| Compound | Space group | Theory | n-type DOS effective mass [mₑ] | Effective density of states for electrons at room temperature [cm⁻³] | E_CB2 − E_CB1 [eV] | Hole mass [mₑ] | Hole density-of-states effective mass [mₑ] | 300 K effective density of valence-band states N_V [cm⁻³] |
|---|---|---|---|---|---|---|---|---|
| indium sulphide | Fddd, orthorhombic | DFT-r2SCAN | 1.4 | 4.3e+19 | 0.00 | 1.3 | 2.9 | 1.2e+20 |